LDA gives the Pb_In defect in rhombohedral AlGa2InO6 [R3] (1 out of 4) a highest spin moment of any atom of 0.235 μ_B.
BLYP gives the F_C defect in rhombohedral TaTiC2 [R-3m] (1 out of 14) (remark: doubtful: it includes the strain energy of another functional's geometry) a substitution energy E_sub of -2.2 eV.
GGA-PBEsol gives the V_Ga× defect (site 1 of 2) in defect chalcopyrite mercury gallium selenide [I-4] (cell size N_atoms = 35) a net spin magnetization integrated over the cell of 0.998 μ_B and a highest spin moment of any atom of 0.146 μ_B.
PET-OMAD-S (machine-learned potential) predicts that trigonal VTaN2 [P31m] has a formation enthalpy of -1.2 eV per atom.